compound & space group & case & functional & result \\
\hline
orthorhombic Nb$_{2}$Ta$_{2}$C$_{2}$TeS & Pmm2, orthorhombic & uniaxial strain ∥ [010]: +3% & revPBE & mean atomic volume 15.3 Å³/atom \\
trigonal Ir$_{3}$Co$_{7}$ & P3m1, trigonal & - & PET-OMat-S (machine-learned potential) & lowest zone-centre optic mode frequency (negative when imaginary) 38.50 1/cm \\